Compound  System  Functional  Remark  Energy of the transition state less that on the clean surface, both relative to the gas [eV]
H<sub>2</sub>* → 2 H* on ethylbenzene-precovered Mo(321) (1.8 PhEt nm⁻²)  1.67 nm² cell, PhEt: ethylbenzene  RPBE//rev-vdW-DF2  the clean surface's cell may differ in width  0.25
reaction Ru(cymene)(tmm)* → Ru(cyclo[C(CH(CH3)2)CHCHC(CH2)CHCH])(tmm)* + H* on Ru(0001) precovered with 1.9 tmm per nm²  1.59 nm² cell, cymene: p-cymene, tmm: trimethylenemethane  r2SCAN+rVV10//rev-vdW-DF2  the same calculation in rev-vdW-DF2 missed its lab check on clean surfaces' barriers; the barrier may be too high, as the path starts above the reactants' lowest state; it binds differently on the clean surface  1.19